Compound  System  Theory  Remark  Result
amorphous InGaZnO4  In atom (bonded to 4 O; to 5 O without the defect; 1.91 Å from the defect) at an O vacancy (charge 0; the missing O was bonded to 2 In and 1 Ga; nearest metals In at 1.9 Å, In at 1.9 Å, Ga at 3.0 Å, In at 3.1 Å and Ga at 3.5 Å)  r2SCAN  such values missed their lab check, which had only other elements; a learned potential made the glass  C_Q(¹¹⁵In) 167 MHz; quadrupole asymmetry parameter η 0.72
In2O3 in the amorphous state  In atom (bonded to 6 O; 3.54 Å from the defect) at an O vacancy holding one H (charge -1; as H on metal; the missing O was bonded to 3 In; nearest metals In at 2.1 Å, In at 2.4 Å, In at 2.5 Å, In at 3.2 Å and In at 3.6 Å)  LAK on r2SCAN geometries  such values missed their lab check, which had only other elements; a learned potential made the glass; it may ionize in a larger cell; metals trap two of the electrons, and in HSE06 such forms are almost never as stable as charge +1; includes a lasting rearrangement of the glass  C_Q(¹¹⁵In) 100 MHz